DFT results

When the etch step *GaF + *N + HF(g) + HF(g) → *GaF-F + *N-H + HF(g) (HF splitting its H-F bond over GaF and N, with a second HF as the proton's relay) on F/H-terminated GaN(10-10) (one F per surface Ga, one H per surface N) (0.99 nm² supercell) is calculated with r2SCAN+rVV10, the bond length d_Ga–F in the product for the bond formed in the reaction is 1.78 Å and the bond length d_N–H in the product for the bond formed in the reaction is 1.01 Å.